Computed values

* indium gallium zinc oxide [R3m], Cr atom occupying a Zn lattice site (CrZn), ordered model, charge +2, 2 unpaired electrons, no free-carrier scattering, 1e20 defects/cm³: r2SCAN + T-matrix and Boltzmann transport (remark: this method missed its lab check on dopants that give free carriers; the defect's scattering is probably a little low; leaves out scattering by the defect's spin or reorientation; the real, disordered material conducts heat much less well) average phonon-defect relaxation rate 1/τ at 0.5 THz, force-constant change only 0.016 ns⁻¹, average phonon-defect relaxation rate 1/τ at 1.5 THz, force-constant change only 3.3 ns⁻¹